Computed values

Compound  Case  Theory  Remark  Result
SnO2 (P42/mnm) heavily doped with F to 1.7×10²¹ cm⁻³ (3.12% substitution of O)  periodic array of neutral dopants, at the undoped r2SCAN lattice, no spin-orbit coupling  LAK on r²SCAN geometries  not checked against measurements  Fermi-surface band velocity as a fraction of the undoped band's, corrected for folding by the dopant superlattice 0.99; unfolded spectral weight at the Fermi wave vector kF 97 %; contribution of fluorine orbitals to the band on the Fermi surface (FS) 1.1 %; host band weight on the substitution site before doping (at the Fermi surface) 1.4 %
Mo(110) with one Mo atom 2.1 Å below the surface replaced by Cl  -  BEEF-vdW on rescaled rev-vdW-DF2 geometries  the same calculation in rev-vdW-DF2 missed its lab check on pure metals  E_sub (Cl from HCl(g) − ½H2(g), Mo to Mo(s)) 3.98 eV; seg. energy (ref. like site at depth 4.4 Å, negative favors this site) 0.06 eV
an O vacancy with added N near the interface of amorphous SiO2 on amorphous InGaZnO4  1.2 Å into the amorphous InGaZnO4 from interface 2  HSE06  one site in one model  net spin magnetic moment in charge state +1 0.00 μB; closest-neighbor bond length of the N atom, to O, charge state +1 1.462 Å; IAO atomic charge of N for the defect in charge state +1 -0.62 e
O vacancy in the interfacial region of orthorhombic Hf0.5Zr0.5O2(100) on amorphous SiO2  0.7 Å into the orthorhombic Hf0.5Zr0.5O2 from interface 1, total charge 0, reaction: the O vacancy + H2 → 2 H on its cations  HISS  one path at one site in one model; the H2 is bound to the site; not checked against measurements  final-state energy on the reaction path, measured from the unreacted neutral site and isolated H2 -1.44 eV
HNMe2 adsorbed on bare hexagonal La2O3(0001)  coverage 0.83 per nm², intact  r²SCAN+rVV10  -  ΔE_ads (negative means binding) -0.89 eV
the reaction Al(CH3)3* → Al(CH3)2* + CH3* on Al/Sc-terminated Al3Sc(111) precovered with 16.4 Al per nm²  1.16 nm² cell  RPBE//rev-vdW-DF2  this method puts whole depositions too far uphill; the surface itself rearranges; an adsorbed state may be short-lived; the layer rearranges into a lower form than its reference  energy change of the surface reaction, each species adsorbed on its own -0.17 eV
bare TiN(100) surface  MoCl5 adsorbed on a full inhibitor layer of 1,3-dimethylimidazol-2-ylidene (bound by IMe → C5H7N2* + ½ H2; 3.4 per nm²), less one molecule per cell,, 1.78 nm² cell  r²SCAN+rVV10  its electronic state is in doubt  shortest Cl–Ti distance between the molecule and the surface (Cl in the molecule, Ti in the surface) 2.42 Å; Mo height of the precursor above the pristine layer's top heavy atom -2.3 Å; net Bader charge of the adsorbed molecule -1.71 e
the gas-phase dissociation SiMe2(OH)⁺ → SiMe(OH)⁺ + CH3  -  ωB97M-V//ωB97X-D3(BJ)  not checked against measurements  dissociation energy D_0 4.25 eV
NH2/H-terminated Si(100)-(2×1) (one of each per dimer, all NH2 on the same side of the dimer row)  band of the Si-N stretch of NH2 bonded to Si (mixed with the motion of the slab's own bonds; one mode per cell) at the reacting site before the step N-H* + SiMe3(NMe2) → N-SiMe3* + HNMe2, 1.2 nm² cell  rev-vdW-DF2  -  mean bond distance of the stretching bonds 1.758 Å
N dangling bond (backed by two Si) near the interface of nitrided SiO2 on Si0.75Ge0.25(110) strained to Si  0.3 Å into the amorphous SiO2 from interface 2, total charge +1, reaction: N-H → bare N + H in a nearby bond  HSE06  one path at one site in one model; the bonds that change differ from those named; a carrier stays in the bands, so the reacting atoms have another charge; not checked against measurements  Ea (forward) 3.24 eV
a-SiO2 surface at a coverage of 4.1 OH/nm²  band of the Si-O stretch of OH bonded to Si (mixed with the motion of the slab's own bonds; the higher in wavenumber of 2 such; one mode per cell) at the reacting site before the step O-H* + Si2Cl6 → O-Si(SiCl3)Cl2* + HCl (SiCl3 = trichlorosilyl), 1.5 nm² cell  r²SCAN+rVV10  not checked against measurements; one small patch, and a learned potential made the glass  out-of-plane IR intensity per cell 59 km/mol
gaseous SiH2(OMe2)  name: (dimethyl ether)dihydridosilicon  ωB97X-D3(BJ)  -  distance from central Si to ligand H 1.529 Å; Si–O distance 1.990 Å; H–Si–H interatomic angle 93 degrees; angle subtended at Si by H and O 89 degrees
gaseous AlMe2(NCO)  name: (isocyanato)dimethylaluminium  ωB97X-D3(BJ)  -  distance from central Al to ligand C 1.942 Å; Al–N distance 1.788 Å; C–Al–C interatomic angle 127 degrees; angle subtended at Al by C and N 116 degrees
4H-SiC(0001), with one H on each top Si atom, after replacing 6.1 H per nm² by F  0.98 nm² cell  r²SCAN+rVV10  from a provisional projection; on the hexagonally stacked one of this polytype's two terraces  bond-averaged F-Si ICOHP for added F atoms with Si coordination number 1 -8.80 eV; average F–Si ICOBI of added F atoms coordinated to 1 Si 0.67
SiN adsorbed on Si-terminated tetragonal MoSi2(112)  -  r²SCAN+rVV10//rev-vdW-DF2  the same calculation in rev-vdW-DF2 missed its lab check; the surface itself rearranges  ΔEf (vs. NH3(g), SiH4(g), H2(g)) -0.09 eV
lanthanum-doped monoclinic ZrO2 (P21/c) with a dopant cation fraction of 6.25%, compensating oxygen vacancies at a site fraction of 1.56% and the dopants filling neighboring cation planes one by one along the polar phase's c direction  stress-free, Zr30La2O63 cell  LDA  not checked against measurements  energy relative to the polar o-phase (Pca2_1) -11.1 meV per formula unit
gas-phase reaction AlMe2(CH2tBu) → AlMe2 + CH2tBu  -  CCSD(T)//PBE0-D3(BJ)  not checked against measurements  BDE_298 330.7 kJ/mol
reaction AlCpCl2* → AlCl2* + (Cp)* on Al-terminated Al3Ta(110)  -  RPBE//rev-vdW-DF2  this method puts whole depositions too far uphill  energy change of the surface reaction, each species adsorbed on its own 0.26 eV
transition state for Si(CH3)3(OCH3) + SiH3NHSiH3 → Si(CH3)3(N(SiH3)2) + CH3OH in the gas phase  singlet path; second reactant: a molecular model of an imide bridge; surface modeled: silicon nitride  ωB97X-D3(BJ)  -  Si···O separation in the bond undergoing cleavage 2.02 Å; MBO(Si–O) for the breaking bond 0.56; H···N separation in the bond undergoing cleavage 1.18 Å; MBO(H–N) for the breaking bond 0.54; length of the developing silicon–nitrogen bond 1.95 Å; Mayer bond order of the forming Si-N bond 0.68
clean (010) face of orthorhombic NiSi (Pnma, shortest axis b)  surface Si atom (bonded to 4 Ni and Si, and to Si of the adsorbate; 0.1 Å above the adsorbate-free surface's top heavy atom) beside reacted Si2Cl6 (split into Cl4Si2 (on Ni and Si) and 2 × Cl (on Si)), coverage 0.89 per nm²  r²SCAN on r²SCAN+rVV10 geometries  the thin slab distorts; the surface is metastable, as it has a lower form; other products may be lower  initial-state Bader charge of Si (no core hole) 0.53 e; Bader charge on Si in the core-hole state, including the charge of the hole -0.62 e
amorphous mixed oxide of indium, gallium and zinc in the atomic proportions 1:1:2  Zn atom (bonded to 4 O; 2.42 Å from the defect) at interstitial H (charge -1; as a hydroxyl; nearest metals Zn at 2.4 Å, Ga at 2.6 Å, Ga at 2.7 Å, Zn at 3.0 Å and Ga at 3.0 Å)  r2SCAN  such values missed their lab check; a learned potential made the glass; metals trap two of the electrons, and in HSE06 such forms are almost never as stable as charge +1  QCC C_Q for Zn-67 47.3 MHz; quadrupole asymmetry parameter η 0.32
the gas-phase reaction [InH2(SMe)]2 → 2 InH2(SMe)  -  a collision-limit estimate on ωB97M-V//PBE0-D3(BJ)  not checked against measurements  maximum possible log10 k∞ at 200 °C, k∞ in s⁻¹ 1.8; maximum possible log10 k∞ at 300 °C, k∞ in s⁻¹ 4.8; maximum possible log10 k∞ at 400 °C, k∞ in s⁻¹ 6.9
1T-PtSe2-monolayer-supported Ru4 cluster  lowest form found, unreacted with the surface  r²SCAN+rVV10  this method missed its lab check; rests on an intact structure that is metastable against reacting with the surface  energy per atom to break the cluster up completely into isolated adatoms on the surface 0.80 eV; reaction energy for cluster(N) → cluster(N−1) + isolated adatom, all adsorbed 1.61 eV; per-atom energy with the bulk metal as zero 2.85 eV; cluster binding energy per atom with respect to atoms in vacuum (> 0 if bound) 3.82 eV; energy cost of dividing into two surface-bound clusters with 2 and 2 atoms 2.95 eV
hafnon (hafnium silicate)  O-site B  HSE06  an unsure finite-size correction; the host's gap may be too narrow  transition level (5+/3+) above Ev 2.75 eV; transition level (5+/3+) below Ec 4.46 eV